{"compound": "IrH(CO)3 + SiH2Cl2 → IrH(SiH2Cl)Cl(CO)3 (gas phase, oxidative addition)", "method": "transition-state theory with Eckart tunneling on PW6B95-D3(BJ)//ωB97X-D3(BJ)", "remark": "the same calculation in ωB97M-V missed its lab check on rates; may be far slower at low pressure", "log₁₀ of the second-order rate constant (cm³ molecule⁻¹ s⁻¹) in the infinite-pressure limit at 100 °C": -24.0, "log₁₀ of the second-order rate constant (cm³ molecule⁻¹ s⁻¹) in the infinite-pressure limit at 200 °C": -22.2, "log₁₀ of the second-order rate constant (cm³ molecule⁻¹ s⁻¹) in the infinite-pressure limit at 300 °C": -21.0, "log₁₀ of the second-order rate constant (cm³ molecule⁻¹ s⁻¹) in the infinite-pressure limit at 400 °C": -20.2}
{"compound": "2H-MoSe2 (P63/mmc) with Te on 2.08% of the Se sites (6.7×10²⁰ cm⁻³)", "system": "bulk layered crystal, periodic array of neutral dopants, at the undoped r2SCAN+rVV10 lattice, site symmetry 3m", "method": "r2SCAN+rVV10", "remark": "not checked against measurements", "average first-shell distance around tellurium [Å]": 2.698, "off-centre displacement of tellurium [Å]": 0.21, "average nearest-neighbor distance of the replaced atom in the undoped crystal [Å]": 2.530}
{"compound": "gaseous La(iPr-fmd)", "system": "name: (N,N'-diisopropylformamidinato)lanthanum", "method": "G0W0@ωB97X-D3(BJ)//ωB97X-D3(BJ)", "remark": "not checked against measurements; a ground state's spin is unsure", "IE of occupied level 7, numbered from the top with degenerate levels merged [eV]": 12.5, "IE of occupied level 8, numbered from the top with degenerate levels merged [eV]": 12.9, "IE of occupied level 9, numbered from the top with degenerate levels merged [eV]": 13.3, "IE of occupied level 10, numbered from the top with degenerate levels merged [eV]": 13.7, "IE of occupied level 11, numbered from the top with degenerate levels merged [eV]": 13.7, "IE of occupied level 12, numbered from the top with degenerate levels merged [eV]": 14.6}
{"compound": "an O vacancy with added H near the interface of orthorhombic Hf0.5Zr0.5O2(100) on amorphous SiO2", "system": "1.8 Å into the orthorhombic Hf0.5Zr0.5O2 from interface 2", "method": "HSE", "remark": "one site in one model; the passivant doesn't stay bonded at the defect; its depth differs with its charge", "M_tot (spin) for charge state +3 [μB]": 0.00, "shortest interatomic distance from the H atom to a bonded neighbour, O, charge state +3 [Å]": 0.965, "IAO charge of the H atom, charge state +3 [e]": 0.42}
{"compound": "hydroxylated monoclinic HfO2(001), with 7.6 bridging OH per nm²", "system": "band of the Mo-Cl stretch of Cl bonded to Mo (one mode per cell) at the reacting site after the step O-H* + MoO2Cl2 → O-MoO2Cl* + HCl, 1.1 nm² cell", "method": "r2SCAN+rVV10", "remark": "such values missed their lab check in r2SCAN+rVV10; the product may have lower forms; less sure, as it couples to atoms that were held", "harm. freq. [cm-1]": 321, "harmonic frequency of the deuterated isotopologue (D replacing H) [cm-1]": 319}
{"compound": "silicon carbodiimide nitride", "space_group": "Aea2", "system": "phosphorus in an interstitial position (P_i)", "method": "HSE", "remark": "a lower state may be missing; the carriers may be the host's own; a charge may not be stable; the host's gap may be too narrow; this method missed its lab check", "(-/2-) defect level above the top of the valence band [eV]": 4.64, "(-/2-) defect level below the bottom of the conduction band [eV]": 1.14, "(2-/3-) defect level above the top of the valence band [eV]": 4.93, "(2-/3-) defect level below the bottom of the conduction band [eV]": 0.86}
{"compound": "niobium diboride", "space_group": "P6/mmm", "system": "vacancy-mediated migration of gold, Nb-site substitutional–vacancy pair, vacancy also on the Nb site", "method": "r²SCAN", "remark": "this method missed its lab check; the ideal crystal is unstable in this method", "Q at fixed vacancy concentration [eV]": 4.59}
{"compound": "the aqueous cleavage of the Si-Sb bond of SiF3-SbH2 (a cluster model of antimony-doped silicon) by HF2⁻", "system": "3 further explicit waters, etchant at 1 mol/L, associative path", "method": "r2SCAN-D4/SMD//B3LYP-D4", "remark": "this method missed its lab check", "Gibbs free energy of the reactant complex relative to the separated reactants at 25 °C [kJ mol⁻¹]": 25.4, "ΔG_TS1 relative to the sum of the isolated reactants (Si–F bond making, T = 25 °C) [kJ mol⁻¹]": 26.7, "free energy of intermediate 1 (adduct) at 25 °C with respect to the separated reactants [kJ mol⁻¹]": -13.1, "relative Gibbs energy of TS2 (Si-F formation and H transfer, 25 °C, separated reactants = 0) [kJ mol⁻¹]": 4.6, "ΔG of the second intermediate vs. separated reactants (adduct, 25 °C) [kJ mol⁻¹]": -13.5, "free-energy change for forming the third intermediate (cleaved bond, new group at the reaction centre) from the separated reactants at 25 °C [kJ mol⁻¹]": -22.8}
{"compound": "Pca2_1 ZrO2 (101) slab in vacuum (8 cation layers)", "system": "[001] polar axis, added O coverage of 1 per 37 Å² on each face, bound as peroxide", "method": "r2SCAN+rVV10", "remark": "not checked against measurements", "relative energy of the parent bulk polymorph, referenced to bulk monoclinic P21/c [meV per cation]": 34.8}
{"compound": "Pt(111)/monoclinic HfO2(010)/Pt(111) stack", "system": "Hf atom (bonded to 7 O at 2.03 to 2.57 Å; bonded to the added O; 2.9 Å into the monoclinic HfO2(010) from the electrode's outer plane) at interstitial O (1.9 Å into the monoclinic HfO2(010) from the electrode's outer plane) in a stack", "method": "r2SCAN ΔSCF", "remark": "atoms' shifts narrowly missed their lab check; one small model of the interface; the shift's zero is unsure by a few tenths of an eV; the frozen core made Hf's shifts 21% too large in test molecules", "Hf 4f XPS chemical shift relative to the average binding energy 3–5.5 Å from the metal electrode in defect-free monoclinic HfO2(010) [eV]": -0.50}
{"compound": "amorphous Ga-Zn oxide (Ga:Zn = 1:1)", "system": "O atom (bonded to 3 Ga; 2.86 Å from the defect) at an O vacancy holding one H (charge +1; as H on metal; the missing O was bonded to 1 Ga and 3 Zn; nearest metals Ga at 1.9 Å, Zn at 2.1 Å, Zn at 2.7 Å, Ga at 2.8 Å and Zn at 3.1 Å)", "method": "r²SCAN", "remark": "such values missed their lab check; a learned potential made the glass", "¹⁷O quadrupole coupling C_Q (eQV_zz/h) [MHz]": 6.06, "quadrupolar asymmetry parameter η_Q": 0.29}
{"compound": "O_i near the HfO2/SiO2/Si0.5Ge0.5(001) interface (Si0.5Ge0.5 strained to Si)", "system": "0.1 Å into the amorphous SiO2 from interface 1, the upper (001) face of Si0.5Ge0.5, bound to 2 silicon atoms in charge 0 and 2 in charge -2", "method": "HSE", "remark": "one site in one model; one charge is only metastable; the defect moves or rebonds away from this site; not converged with the cell's size; this method missed its lab check", "(0/-1) charge transition level above the VBM of Si0.5Ge0.5 [eV]": 1.87, "E_C − E_t (0/-1, Si0.5Ge0.5) [eV]": -1.13, "0/-1 trap level above the valence band edge of amorphous SiO2 [eV]": 6.35, "(0/-1) charge transition level below the CBM of amorphous SiO2 [eV]": 1.12, "0/-1 trap level above the valence band edge of amorphous HfO2 [eV]": 5.58, "(0/-1) charge transition level below the CBM of amorphous HfO2 [eV]": -0.02}